r2SCAN meta-GGA run on BaF3 (space group Pmmn) finished: electron effective mass m_n* (density of states) = 23 m₀, effective density of states for electrons at T = 300 K = 2.7e+21 cm⁻³, separation between the lowest conduction band and the next one of the same spin = 0.00 eV, effective mass of holes = 4.4 m₀, m*_DOS,h = 4.0 m₀, valence-band effective DOS at 300 K = 2e+20 cm⁻³
r2SCAN meta-GGA run on Ca2ZrF8 (space group I-42m, No. 121) finished: electron effective mass m_n* (density of states) = 7.8 m₀, effective density of states for electrons at T = 300 K = 5.5e+20 cm⁻³, energy distance from the lowest conduction band to the next = 0.74 eV, effective mass of holes = 16 m₀, m*_DOS,h = 14 m₀, valence-band effective DOS at 300 K = 1.3e+21 cm⁻³
r2SCAN meta-GGA run on Na2MnNpSe4 (space group P2/m, No. 10) finished: electron effective mass m_n* (density of states) = 8.0 m₀, effective density of states for electrons at T = 300 K = 5.7e+20 cm⁻³, separation between the lowest conduction band and the next one of the same spin = 0.02 eV, effective mass of holes = 1.5 m₀, m*_DOS,h = 2.7 m₀, valence-band effective DOS at 300 K = 1.1e+20 cm⁻³
r2SCAN meta-GGA run on MgAs2Se4 (space group C2/m) finished: electron effective mass m_n* (density of states) = 0.23 m₀, effective density of states for electrons at T = 300 K = 2.7e+18 cm⁻³, energy distance from the lowest conduction band to the next = 0.59 eV, effective mass of holes = 0.69 m₀, m*_DOS,h = 3.6 m₀, valence-band effective DOS at 300 K = 1.7e+20 cm⁻³
r²SCAN+rVV10 run on KSrLaBr6 (space group P-31c, No. 163) finished: electron effective mass m_n* (density of states) = 40 m₀, effective density of states for electrons at T = 300 K = 6.4e+21 cm⁻³, energy distance from the lowest conduction band to the next = 0.00 eV, effective mass of holes = 3.8 m₀, m*_DOS,h = 6.2 m₀, valence-band effective DOS at 300 K = 3.9e+20 cm⁻³
r²SCAN+rVV10 run on ordered TlBr0.8Cl0.2 (space group Immm, No. 71) finished: electron effective mass m_n* (density of states) = 0.76 m₀, effective density of states for electrons at T = 300 K = 1.7e+19 cm⁻³, energy distance from the lowest conduction band to the next = 0.33 eV, effective mass of holes = 0.44 m₀, m*_DOS,h = 1.1 m₀, valence-band effective DOS at 300 K = 2.7e+19 cm⁻³
r²SCAN+U run on Mn3OF8 (space group P-1, No. 2) finished: electron effective mass m_n* (density of states) = 3.0 m₀, effective density of states for electrons at T = 300 K = 1.3e+20 cm⁻³, separation between the lowest conduction band and the next one of the same spin = 0.33 eV, separation between the spin-up and spin-down conduction band minima = 1.94 eV, effective mass of holes = 7.6 m₀, m*_DOS,h = 4.7 m₀
r2SCAN meta-GGA run on Rb4Mg3H10 (space group I4/mmm, No. 139) finished: electron effective mass m_n* (density of states) = 1.2 m₀, effective density of states for electrons at T = 300 K = 3.3e+19 cm⁻³, energy distance from the lowest conduction band to the next = 0.89 eV, effective mass of holes = 1.3 m₀, m*_DOS,h = 2.8 m₀, valence-band effective DOS at 300 K = 1.2e+20 cm⁻³
r²SCAN+rVV10 run on CsLiPtBr6 (space group P312) finished: electron effective mass m_n* (density of states) = 11 m₀, effective density of states for electrons at T = 300 K = 9.3e+20 cm⁻³, energy distance from the lowest conduction band to the next = 0.03 eV, effective mass of holes = 8.6 m₀, m*_DOS,h = 10 m₀, valence-band effective DOS at 300 K = 8.2e+20 cm⁻³
r²SCAN+rVV10 run on K2LiCdCl5 (space group Cmc21, No. 36) finished: electron effective mass m_n* (density of states) = 0.52 m₀, effective density of states for electrons at T = 300 K = 9.3e+18 cm⁻³, energy distance from the lowest conduction band to the next = 0.45 eV, effective mass of holes = 4.5 m₀, m*_DOS,h = 7.0 m₀, valence-band effective DOS at 300 K = 4.6e+20 cm⁻³
r2SCAN meta-GGA run on Ba2Sr2La2Cu6O13 (space group Fmm2) finished: electron effective mass m_n* (density of states) = 1.4 m₀, effective density of states for electrons at T = 300 K = 4e+19 cm⁻³, separation between the lowest conduction band and the next one of the same spin = 0.11 eV, effective mass of holes = 0.96 m₀, m*_DOS,h = 2.7 m₀, valence-band effective DOS at 300 K = 1.1e+20 cm⁻³
r2SCAN meta-GGA run on sulvanite copper niobium selenide finished: electron effective mass m_n* (density of states) = 2.5 m₀, effective density of states for electrons at T = 300 K = 9.8e+19 cm⁻³, energy distance from the lowest conduction band to the next = 0.51 eV, effective mass of holes = 0.82 m₀, m*_DOS,h = 1.9 m₀, valence-band effective DOS at 300 K = 6.3e+19 cm⁻³
r²SCAN+U run on Co3AsO8 (space group C2/m, No. 12) finished: electron effective mass m_n* (density of states) = 2.6 m₀, effective density of states for electrons at T = 300 K = 1.1e+20 cm⁻³, separation between the lowest conduction band and the next one of the same spin = 0.01 eV, effective mass of holes = 3.8 m₀, m*_DOS,h = 6.8 m₀, valence-band effective DOS at 300 K = 4.4e+20 cm⁻³
r2SCAN meta-GGA run on lammerite (cupric arsenate) finished: electron effective mass m_n* (density of states) = 15 m₀, effective density of states for electrons at T = 300 K = 1.5e+21 cm⁻³, separation between the lowest conduction band and the next one of the same spin = 0.00 eV, effective mass of holes = 11 m₀, m*_DOS,h = 9.3 m₀, valence-band effective DOS at 300 K = 7.1e+20 cm⁻³
r2SCAN meta-GGA run on Tl3Pu2TiS6 (space group C2/m, No. 12) finished: electron effective mass m_n* (density of states) = 6.2 m₀, effective density of states for electrons at T = 300 K = 3.9e+20 cm⁻³, separation between the lowest conduction band and the next one of the same spin = 0.00 eV, separation between the spin-up and spin-down conduction band minima = 0.47 eV, effective mass of holes = 5.6 m₀, m*_DOS,h = 4.3 m₀
r²SCAN+rVV10 run on MnTe2S6 (space group C2/m, No. 12) finished: electron effective mass m_n* (density of states) = 6.7 m₀, effective density of states for electrons at T = 300 K = 4.3e+20 cm⁻³, separation between the lowest conduction band and the next one of the same spin = 0.41 eV, effective mass of holes = 0.40 m₀, m*_DOS,h = 0.54 m₀, valence-band effective DOS at 300 K = 1e+19 cm⁻³